DFT results

Compound	Case	Theory	Remark	MTCS at 100 eV [Å²]	MTCS at 300 eV [Å²]	MTCS at 1000 eV [Å²]	MTCS at 3000 eV [Å²]
single gas-phase pair of neutral He and Ru atoms	lowest-energy state found, classical scattering from the repulsive branch, as a function of c.m. collision energy	scalar-relativistic Hartree-Fock	not checked against measurements	1.55	0.799	0.332	0.117
single gas-phase pair of neutral Mg and Xe atoms	lowest-energy state found, classical scattering from the repulsive branch, as a function of c.m. collision energy	scalar-relativistic CCSD(T)	not checked against measurements	4.23	2.38	1.19	0.556
single gas-phase pair of neutral Li and C atoms	lowest-energy state found, classical scattering from the repulsive branch, as a function of c.m. collision energy	scalar-relativistic LDA	not checked against measurements	0.731	0.319	0.101	0.0259
single gas-phase pair of neutral K and Ga atoms	lowest-energy state found, classical scattering from the repulsive branch, as a function of c.m. collision energy	scalar-relativistic r2SCAN	not checked against measurements	3.65	2.08	1.05	0.517
an isolated pair of neutral Ge and Hf atoms	lowest electronic state found, classical scattering by the repulsive part of the potential, by centre-of-mass energy	scalar-relativistic LDA	not checked against measurements	4.50	2.89	1.64	0.926
single gas-phase pair of neutral P and Tc atoms	lowest-energy state found, classical scattering from the repulsive branch, as a function of c.m. collision energy	scalar-relativistic ωB97M-V	not checked against measurements	3.69	2.30	1.15	0.554
single gas-phase pair of neutral V and Ba atoms	lowest-energy state found, classical scattering from the repulsive branch, as a function of c.m. collision energy	scalar-relativistic LDA	not checked against measurements	4.50	2.80	1.48	0.772
an isolated pair of neutral P and As atoms	lowest electronic state found, classical scattering by the repulsive part of the potential, by centre-of-mass energy	scalar-relativistic Hartree-Fock	not checked against measurements	3.49	1.98	1.00	0.468
single gas-phase pair of neutral C and Mn atoms	lowest-energy state found, classical scattering from the repulsive branch, as a function of c.m. collision energy	scalar-relativistic PBE0	not checked against measurements	1.81	1.06	0.486	0.197
single gas-phase pair of neutral Cl and Pd atoms	lowest-energy state found, classical scattering from the repulsive branch, as a function of c.m. collision energy	scalar-relativistic PBE0	not checked against measurements	3.74	2.35	1.27	0.617
single gas-phase pair of neutral P and In atoms	lowest-energy state found, classical scattering from the repulsive branch, as a function of c.m. collision energy	scalar-relativistic ωB97M-V	not checked against measurements	3.87	2.37	1.25	0.600
single gas-phase pair of neutral Mn and Nb atoms	lowest-energy state found, classical scattering from the repulsive branch, as a function of c.m. collision energy	scalar-relativistic r2SCAN	not checked against measurements	3.49	2.31	1.34	0.695